Simulation summary

low-density a-InGaZnO4 model with ρ = 5.53 g·cm⁻³, O atom (bonded to 2 Ga and 1 Zn; 2.81 Å from the defect) at interstitial H (charge -1; as H on metal; nearest metals Zn at 1.8 Å, In at 1.9 Å, Ga at 2.6 Å, Zn at 2.7 Å and Ga at 3.4 Å)
functional: LAK on r²SCAN geometries
remark: such values missed their lab check; a learned potential made the glass; usually not the lowest form at this charge
quadrupole coupling C_Q of ¹⁷O: 3.98 MHz